Simulation summary

DFT-PBE run on LaYSc2O6 (R32, rhombohedral) finished: electron effective mass = 0.90 m_e